DFT results

Calculations on a neutral interstitial C atom in fcc Cu (27 atoms/cell) with PBE yield a density of electronic states g(E) within roughly 0.4 eV on either side of the Fermi level of 0.306 states/eV per atom.

With AM05, we obtain for HfTiN2 (P4/mmm) a density of electronic states g(E) within roughly 0.4 eV on either side of the Fermi level of 0.398 states/eV per atom.

Calculations on VNbTaN₃ (R3) with LAK yield a density of electronic states g(E) within roughly 0.4 eV on either side of the Fermi level of 0.076 states/eV per atom.

With PBEsol, we obtain for a neutral Ti-site vacancy in NbTiH₄ (R3̄m) (24 atoms/cell) a density of electronic states g(E) within roughly 0.4 eV on either side of the Fermi level of 0.305 states/eV per atom.

Calculations on Zn on the Au site (site 1 of 3) in Sn₂CuAu (R3) (site fraction 1/6) with r²SCAN+rVV10 yield a density of electronic states g(E) within roughly 0.4 eV on either side of the Fermi level of 0.326 states/eV per atom.

With PBE, we obtain for P on the C site in HfC (I4/mmm) (25% P-doped, under +1% (001) epitaxial strain) a density of electronic states g(E) within roughly 0.4 eV on either side of the Fermi level of 0.202 states/eV per atom.

With PBE, we obtain for Mg substituting for Ca in Ca3NbO4 (Pm-3m) (1 in 12) a density of electronic states g(E) within roughly 0.4 eV on either side of the Fermi level of 0.388 states/eV per atom.

Calculations on neutral Ir on the Ru site in IrRu (P4/mmm) (32 atoms/cell) with PBEsol yield a density of electronic states g(E) within roughly 0.4 eV on either side of the Fermi level of 0.901 states/eV per atom.

Calculations on B on the Sn site in SnGe (F4̄3m) (site fraction 1/16) with PBEsol (remark: doubtful) yield a density of electronic states g(E) within roughly 0.4 eV on either side of the Fermi level of 0.120 states/eV per atom.

With revTPSS, we obtain for MoWTaN₃ (R3) a density of electronic states g(E) within roughly 0.4 eV on either side of the Fermi level of 0.485 states/eV per atom.

With LDA, we obtain for Bi substituting for Ta (next to 6 Te) in TaSeTe (P-6m2) (1 in 8) a density of electronic states g(E) within roughly 0.4 eV on either side of the Fermi level of 0.662 states/eV per atom.

With PBE, we obtain for Li₃Si₂ (P4/mbm) (remark: doubtful) a density of electronic states g(E) within roughly 0.4 eV on either side of the Fermi level of 0.167 states/eV per atom.

Calculations on B substituting for N (site 2 of 2) in beta-Nb2N (P-31m) (16.7% B) with PBE yield a density of electronic states g(E) within roughly 0.4 eV on either side of the Fermi level of 0.419 states/eV per atom.

With PBEsol, we obtain for Zr on the Ta site (site 1 of 2) in Mo₂Ta₃C₅ (C2/m) (site fraction 1/9) a density of electronic states g(E) within roughly 0.4 eV on either side of the Fermi level of 0.355 states/eV per atom.

Calculations on neutral interstitial Ti in TiAs (P6₃/mmc) (32 atoms/cell) with PBE yield a density of electronic states g(E) within roughly 0.4 eV on either side of the Fermi level of 0.617 states/eV per atom.

With LDA, we obtain for La on the Y site in CsCl-type YMg (site fraction 1/16) a density of electronic states g(E) within roughly 0.4 eV on either side of the Fermi level of 1.041 states/eV per atom.

Calculations on N on the O site (next to 1 Hf and 2 Ir) in Ir₂NbHfO₈ (C2/m) (doped with 12.5% nitrogen) with LAK (remark: doubtful: the average over energy may be far from the value at the Fermi level itself, and can even change the other way) yield a density of electronic states g(E) within roughly 0.4 eV on either side of the Fermi level of 0.101 states/eV per atom.

With LDA, we obtain for Ti on the Cr site in A15 Cr₃Si (site fraction 1/24) a density of electronic states g(E) within roughly 0.4 eV on either side of the Fermi level of 0.653 states/eV per atom.

Calculations on a two-dimensional crystal of CuC₂N₂S₂ with LDA yield a density of electronic states g(E) within roughly 0.4 eV on either side of the Fermi level of 0.260 states/eV per atom.

Calculations on NbTaTiHfB₈ (Pmmm) with revTPSS yield a density of electronic states g(E) within roughly 0.4 eV on either side of the Fermi level of 0.247 states/eV per atom.

With r2SCAN, we obtain for Co on the Si site (next to 4 Ge, 5 Ni and 1 Pt) in Ni₂Pt₂GeSi₃ (P4mm) (-2% biaxial strain in the (001) plane, 1/12 doping) a density of electronic states g(E) within roughly 0.4 eV on either side of the Fermi level of 0.214 states/eV per atom, a spin polarisation near the Fermi level of -9.71 %, a total magnetization of the cell of 2.039 μ_B and a largest local magnetic moment (spin contribution) of 1.754 μ_B.

With r²SCAN+rVV10, we obtain for Au on the Ni site in Ni₂Th (Fd3̄m) (site fraction 1/16) a density of electronic states g(E) within roughly 0.4 eV on either side of the Fermi level of 1.009 states/eV per atom.

With PBEsol, we obtain for Nb₂ZrHf₃C₃N₃ (Pm) a density of electronic states g(E) within roughly 0.4 eV on either side of the Fermi level of 0.262 states/eV per atom and a mixing energy relative to Hf₄Nb₂C₃N₃ and Zr₄Nb₂C₃N₃ in the Pm structure of 1.445 meV/atom.

With PBE, we obtain for Fe substituting for Ni in NiRuCuAl (F-43m) (1 in 8) a density of electronic states g(E) within roughly 0.4 eV on either side of the Fermi level of 0.949 states/eV per atom, a spin polarisation near the Fermi level of -29.57 %, a total magnetization of the cell of 8.98 μ_B and a largest local magnetic moment (spin contribution) of 2.772 μ_B.

Calculations on a sheet of TaSe2 with r2SCAN yield a density of electronic states g(E) within roughly 0.4 eV on either side of the Fermi level of 0.485 states/eV per atom.

With vdW-DF-C09, we obtain for a two-dimensional crystal of Mo₃WSe₂Te₆ a density of electronic states g(E) within roughly 0.4 eV on either side of the Fermi level of 0.317 states/eV per atom.

With PBEsol, we obtain for a neutral interstitial O atom in ZrHfC₂ (R3̄m) (28 atoms/cell) a density of electronic states g(E) within roughly 0.4 eV on either side of the Fermi level of 0.165 states/eV per atom.

With PBE, we obtain for CrW₄N₅ (Amm2) a density of electronic states g(E) within roughly 0.4 eV on either side of the Fermi level of 0.588 states/eV per atom.

With PBE, we obtain for neutral interstitial Ta in Mo₂WTaS₈ (Pmm2) (24 atoms/cell) a density of electronic states g(E) within roughly 0.4 eV on either side of the Fermi level of 0.259 states/eV per atom.

With PBE, we obtain for a neutral Al-site vacancy (next to 11 Al and 1 Cu) in Al₇Cu (Cmmm) (32 atoms/cell) a density of electronic states g(E) within roughly 0.4 eV on either side of the Fermi level of 0.392 states/eV per atom.

Calculations on Co on the Cu site in SnCu₃ (P6₃/mmc) (doped with 16.7% cobalt) with LDA yield a density of electronic states g(E) within roughly 0.4 eV on either side of the Fermi level of 0.530 states/eV per atom.

Calculations on AlB2-type ScB2 (P6/mmm) with rSCAN yield a density of electronic states g(E) within roughly 0.4 eV on either side of the Fermi level of 0.267 states/eV per atom.